Computed values

formula; system; functional; change in outward dipole moment per cell from the pre-reaction to the post-reaction surface (any gaseous product removed) [e Å]
(101) surface of α-cristobalite SiO2 with 4.9 Q³ silanols per nm²; "reaction O-Sn(NMe2)3* + H2S → O-Sn(NMe2)2(SH)* + HNMe2 (co-reactant's ligand exchange; following O-H* + Sn(NMe2)4 → O-Sn(NMe2)3* + HNMe2; the grafted Sn is bonded to one O of the surface), 1.63 nm² supercell"; r2SCAN+rVV10; -0.18